Calculated properties

| Formula | Symmetry | Case | Theory | Remark | Density of states within about 0.4 eV of the Fermi energy [states/eV per atom] |
|---|---|---|---|---|---|
| PdAgO3 | Cmmm | - | MGGAC | doubtful: the average over energy may be far from the value at the Fermi level itself, and can even change the other way | 0.383 |
| β-tungsten diphosphide | - | lithium-on-tungsten substitution, x_Li = 25% | PBEsol+SOC | - | 0.264 |
| La2NiCdSb4 | P-4m2 | neutral Ni-on-Cd antisite, 32-atom cell | PBEsol | - | 0.559 |
| tetragonal C4 Hf4 Nb1 | I4/m | - | PBEsol | - | 0.385 |